Simulation summary

With r²SCAN, we obtain for a (010)-oriented surface of Pd2B (Pnnm, No. 58) (terminated by Pd over B) an outer atoms move out from slab middle (Pd) of -0.21 Å.
With r²SCAN, we obtain for a (100)-oriented surface of Cr3Pt (Pm-3n, No. 223) (terminated by Cr2Pt over Cr) a work function of 4.57 eV.
Calculations on F incorporated on the O sublattice (F_O) in C17H17ClN2O3 (P-1, No. 2) (site 2i at 0.21 0.91 0.35) with r²SCAN+rVV10 with HSE06 band edges yield a unpaired electrons (charge +1) of 0.00, a unpaired electrons (charge 0) of 1 and a unpaired electrons (charge -1) of 0.00.
With HSE06, we obtain for a random alloy of Ge0.875Fe0.125Se2 (I-42d) a theoretical band gap of 0.34 eV.
Calculations on a (010)-oriented surface of Ni(VO)2(PO4)2 (P2_1/c, No. 14) (terminated by a half layer of O over V) with r²SCAN+U yield a surface energy of 1.38 J/m².
Calculations on In incorporated on the Cd sublattice (In_Cd) in AgCd2AlTe4 (I-42m, No. 121) with DD-RSH-CAM (remark: further charges may be stable) yield a transition level above valence band (+1/-1) of 1.91 eV and a transition level below conduction band (+1/-1) of 0.31 eV.
Calculations on C incorporated on the P sublattice (C_P) in AgP15 (P-1, No. 2) (site 2i at 0.12 0.65 0.64) with r²SCAN+rVV10 with HSE06 band edges yield a zero phonon line (electron capture at charge 0) of 1.04 eV, a relaxation energy (electron capture at charge 0) of 0.16 eV, a mean phonon energy (electron capture at charge 0) of 34 meV, a lower bound on the Huang Rhys factor (electron capture at charge 0) of 4.7, a classical barrier to nonradiative capture (electron capture at charge 0) of 1.22 eV and an emission peak if radiative (electron capture at charge 0) of 0.88 eV.
With HSE06, we obtain for nickel-site thulium in Ni3Ta2S8 (Pbam) (Wyckoff position 4g (0.15, 0.27, 0)) (remark: further charges may be stable; 4f levels left out) a transition level above valence band (+1/0) of 0.96 eV and a transition level below conduction band (+1/0) of 0.13 eV.